First-principles data

ordered Sn0.75Ge0.25Se [No. 6]
functional: rVV10
volume: 27.9 Å³ per atom

In3BAsSb3 [No. 160]
functional: HSE
volume: 29.0 Å³ per atom

ordered Cs0.5K0.5Li2As0.5P0.5 [No. 25]
functional: GGA-PBEsol
volume: 23.8 Å³ per atom

Te2O3F2 [No. 2]
functional: HSE06+D3(BJ)
volume: 14.3 Å³ per atom